First-principles data

Task: estimate the r²SCAN result for Ba3 Cu1 O5 Sr1 in Pmmn, #59.
Answer: average volume per atom 18.0 Å^3/atom